Computed values

Si2Ge3C3 [R3m] by SCAN => energy relative to the composition-weighted average of Si5C3 and Ge5C3 in their P-43m forms 47.66 meV/atom